First-principles data

Crystal, Case, Method, Remark, Result
"MoOCl4* → MoCl4* + O* on H-precovered, Si-terminated tetragonal MoSi2(112) (7.3 H/nm²)", supercell area of 1.24 nm², RPBE//rev-vdW-DF2, "the barrier may be too high, as the path starts above the reactants' lowest state; the surface itself rearranges; the layer rearranges into a higher form than its reference, and a lower one may exist; the clean surface's value is doubtful", "energy of the transition state less that on the clean surface, both relative to the gas 1.80 eV"
polar orthorhombic (Pca21) HfO2 with Sr on 6.25% of the cation sites and Mo on 6.25% of the cation sites, "fully relaxed, single Hf28Sr2Mo2O64 SQS", DFT-HSE06, not checked against measurements, lattice constant a 5.304 Å; lattice constant b 5.069 Å; lattice constant c 5.098 Å
F on O's site in amorphous InGaZnO4 of low density (5.24 g/cm³), "at an O site originally bonded to Zn at 1.99 Å, Zn at 2.00 Å, In at 2.05 Å, In at 2.16 Å, Fermi level at the conduction band minimum, against ½F2 and ½O2", HISS, a learned potential made the glass; not checked against measurements; one site in one model; includes a lasting rearrangement of the glass, formation energy (charge +1) -0.37 eV
gaseous BMe(OH)2, name: dihydroxy(methyl)borane, binary-encounter-Bethe (BEB) theory on G0W0 levels//ωB97X-D3(BJ), not checked against measurements, electron energy at the peak of the ionization cross section 85 eV